First-principles data

Calculations on hexagonal SiC (space group P6₃/mmc, No. 194) with LDA yield a calculated band gap of 0.00 eV. When SiC (4H, P63mc) is measured, the band gap is 3.3 eV.

With WC, we obtain for the (112̄0) face of trigonal Ga₂NP (space group P3m1, No. 156) (film thickness 7.0 Å) an ionization energy of 5.35 eV.

With MACE-MPA-0 (machine-learned potential), we obtain for a neutral vacant As site (site 2 of 2) in trigonal Pd₂As (space group P31m, No. 157) (27-atom supercell, As-rich conditions) a formation energy of 1.08 eV.

Calculations on the (100) face of orthorhombic TiW (space group Cmmm, No. 65) (film thickness 4.7 Å) with r2SCAN+SOC (remark: doubtful: it includes the strain energy of another functional's geometry) yield a surface energy of 2.82 J/m2.